| Formula | Method | Remark | W–V pair migration energy along [1-10] (Mo sites) [eV] | W–V pair migration energy along [11-2] (Mo sites) [eV] | Tungsten interstitial or interstitialcy migration barrier in the [1-10] direction [eV] | Tungsten interstitial or interstitialcy migration barrier in the [11-2] direction [eV] |
|---|---|---|---|---|---|---|
| diffusion of W along the Σ3 (111) symmetric tilt grain boundary with a [1-10] tilt axis in bcc Mo | GGA-PBEsol | the same calculation in r2SCAN missed its lab check | 1.33 | 1.33 | 1.52 | 1.53 |